DFT results

The neutral point defect V_S (site 2 of 2) in hexagonal Cd3S2Te (P63mc) (48-atom cell, from the pure elements) was studied in r²SCAN, where its formation energy equals 3.09 eV.
Within LDA, a sheet of monoclinic ZnMoF6 (zinc molybdenum fluoride) (C2/m) (1 layer) is found to have a maximum site-projected spin moment of 1.624 Bohr magnetons.
Within r²SCAN, the neutral point defect H_i in tetragonal MgLaPdSi2 (magnesium lanthanum palladium silicide) (I-4m2) (25-atom cell) is found to have a D(E) averaged from about 0.4 eV below to about 0.4 eV above E_F of 0.236 states/eV per atom.
The point defect In_Sn in tetragonal La4SnSb2 (lanthanum tin antimonide) (I-42d) (1 in 4) was studied in LDA, where its D(E) averaged from about 0.4 eV below to about 0.4 eV above E_F equals 0.840 states/eV per atom.
CsGeSbBr6 (P312) was studied in PET-MAD-S 1.6 (machine-learned potential), where its formation energy from the elements equals -1.08 eV per atom.
hexagonal Zr4GaPN2 (P-6m2) was studied in GGA-PBEsol (remark: without LO-TO splitting), where its highest optical phonon frequency at Γ equals 507 1/cm.
A sheet of Nb2MoS6 (niobium molybdenum sulfide) was studied in SCAN, where its formation energy from the elements equals -1.11 eV per atom.
The neutral point defect V_Se (site 3 of 3) in monoclinic Cd4SnSe5 (cadmium tin selenide) (C2/m) (30-atom cell) was studied in HSE06, where its D(E) averaged from about 0.4 eV below to about 0.4 eV above E_F equals 0.144 states/eV per atom.
monoclinic intermetallic Ni3Pt5Pd6Al2 (C2) was studied in GGA-PBEsol, where its volume per atom equals 13.8 A^3/atom.
Within rVV10, triclinic Li4H16AsP3C4O12 (P1) (remark: doubtful: the cell isn't fully relaxed) is found to have a formation energy from the elements of -1.23 eV per atom.
The (101) facet of tetragonal intermetallic CaSc4Zn5 (P4/mmm) (13.2 Å film) was studied in HISS, where its D(E) averaged from about 0.2 eV below to about 0.2 eV above E_F equals 0.518 states/eV per atom.
Within N12-SX, the (100) facet of matlockite-type TbOCl (3.9 Å film) is found to have a theoretical VBM–CBM gap of 5.54 eV.
Within GGA-PBEsol, the (110) surface of Hf2ZrNi (P4/mmm) (8.9 Å film) is found to have an E_surf of 1.83 J/m^2.
Al substituting for In (site 1 of 3) in In3Ga2P5 (Cm) (1 in 9) was studied in LAK (remark: doubtful: it includes the strain energy of another functional's geometry), where its substitutional energy equals -0.63 eV.
rhombohedral intermetallic Mn2Fe2Co (R3m) was studied in MEAM (force field), where its VRH shear modulus G equals 47.78 GPa, its VRH-averaged elastic modulus E equals 130.7 GPa, its c11 equals 249.4 GPa, its c12 equals 129.2 GPa, its c13 equals 114.1 GPa and its c33 equals 270.2 GPa.
monoclinic intermetallic Pt4NiCu5 (C2/m) was studied in GGA-PBEsol, where its longitudinal wave velocity of the polycrystalline aggregate equals 4.538 km s⁻¹, its polycrystalline shear wave velocity equals 2.113 km s⁻¹ and its elastic Debye temperature θ_D equals 302.5 K.
Within LAK, the (11-20) facet of rhombohedral ScInS2 (scandium indium sulfide) (R-3m) (7.4 Å film) is found to have a theoretical VBM–CBM gap of 1.42 eV.
Within GGA-PBEsol, monoclinic intermetallic Mn6Fe3Co2Ni (Cm) is found to have a density of 9.257 g cm⁻³, an average distance from each atom to its closest neighbor of 2.382 Å, a lattice constant a of 8.873 Å, a unit-cell edge length b of 7.297 Å, a unit-cell edge length c of 4.253 Å and a β (conventional cell) of 118.6 deg.
rhombohedral intermetallic Co3Ni2 (R-3m) was studied in r2SCAN-L, where its net magnetic moment μ equals 1.25 μB per atom. Experiment gives Co0.6Ni0.4 (alloy, Fm-3m) a saturation moment per atom of 1.33 μB.
The (001) facet of tetragonal intermetallic YNi4Sn6 (I-42m) (4.6 Å film) was studied in r²SCAN, where its D(E) averaged from about 0.2 eV below to about 0.2 eV above E_F equals 0.872 states/eV per atom.
Within HSE06, the (100) facet of orthorhombic intermetallic Ni3Cu (Imm2) (6.1 Å film) (remark: doubtful) is found to have a workfunction of 4.17 eV.
The neutral point defect Zn_Pt (site 3 of 3) in orthorhombic intermetallic Pt5AuZn2 (Pbam) (32-atom cell) was studied in r²SCAN, where its average outward displacement of the defect's nearest neighbors equals -0.015 Å and its max. displacement of host atoms equals 0.092 Å.
monoclinic CuIn2Sb2 (copper indium antimonide) (P21/c) was studied in GGA-PBEsol, where its D(E) averaged from about 0.2 eV below to about 0.2 eV above E_F equals 0.372 states/eV per atom, its VRH shear modulus G equals 16.89 GPa, its VRH-averaged elastic modulus E equals 46.07 GPa, its ν_H equals 0.364, its longitudinal wave velocity of the polycrystalline aggregate equals 3.230 km s⁻¹ and its polycrystalline shear wave velocity equals 1.493 km s⁻¹.
Within GGA-PBEsol, WPtNi2 (I-4m2) is found to have a bulk modulus B_0 of 292 GPa.
Within GGA-PBEsol, a sheet of Mn2Ga2Se5 (remark: not the ground state) is found to have a D(E) averaged from about 0.4 eV below to about 0.4 eV above E_F of 0.311 states/eV per atom, a spin polarization near the Fermi level of -6.05 % and a maximum site-projected spin moment of 4.121 Bohr magnetons.
Within r²SCAN, a (001) film of intermetallic FeCoNi (about 11 Å thick (on the ordered crystal's own axes), with Al for the outermost Fe) is found to have a spin polarization near the Fermi level of -66.85 % and a maximum site-projected spin moment of 2.815 Bohr magnetons.
Within r2SCAN+D3(BJ)-ATM, a neutral H vacancy in ScHCl (R-3m) (24-atom cell, from the pure elements) (remark: doubtful: it includes the strain energy of another functional's geometry) is found to have a formation energy of 1.05 eV.
The neutral point defect V_O (next to 2 Ir and 1 Ru) in rhombohedral RuIr3O8 (ruthenium iridium oxide) (R-3) (24-atom cell) was studied in HSE06, where its D(E) averaged from about 0.4 eV below to about 0.4 eV above E_F equals 0.389 states/eV per atom.
The (10-10) facet of hexagonal intermetallic Y2IrGa3 (P63/mmc) (9.4 Å film) was studied in MACE-MPA-0 (machine-learned potential), where its E_surf equals 1.12 J/m^2.
The (100) facet of tetragonal BaAg2InSe4 (barium silver indium selenide) (I-42m) (10.8 Å film) was studied in HISS (remark: doubtful: it includes the strain energy of another functional's geometry), where its E_surf equals 0.39 J/m^2.
Within EAM (force field), tetragonal intermetallic WFe2Al (P4/mmm) (remark: without LO-TO splitting) is found to have a highest optical phonon frequency at Γ of 276 1/cm.
Within HSE06, the neutral point defect V_Mg in orthorhombic intermetallic MgAg2Ga5 (Pbam) (32-atom cell, from the pure elements) (remark: doubtful: it includes the strain energy of another functional's geometry) is found to have a formation energy of 0.37 eV.